{"compound": "rock-salt zirconium mononitride", "system": "Co substituting for Zr", "method": "DFT-r2SCAN", "remark": "not checked against measurements", "local magnetic moment on the solute atom [Bohr magnetons]": 2.0, "total magnetization change on defect formation [Bohr magnetons]": 2.3, "slope of the defect formation energy versus biaxial strain in the (001) plane (tensile positive) [meV/%]": 87, "strain derivative of the defect formation energy under uniaxial tension along [100] [meV/%]": 36}